[Ir(NH3)2(H2O)4]³⁺ in aqueous solution, octahedral, S = 0; B3LYP-D4/C-PCM with no outer waters; bond length from Ir to ammonia: 2.055 Å; shortest bond length from Ir to water: 2.069 Å; longest bond length from Ir to water: 2.111 Å